First-principles data

InGaZnO₄ in the amorphous state, Zn atom (bonded to 4 O; to 5 O without the defect; 3.46 Å from the defect) at an O vacancy (charge +2; the missing O was bonded to 2 In and 1 Zn; nearest metals In at 2.0 Å, In at 2.1 Å, Zn at 2.8 Å, Zn at 3.5 Å and Ga at 3.6 Å); r2SCAN meta-GGA (remark: such values missed their lab check; a learned potential made the glass; includes a lasting rearrangement of the glass); ⁶⁷Zn NQCC (C_Q): -26.6 MHz; EFG asymmetry parameter η: 0.60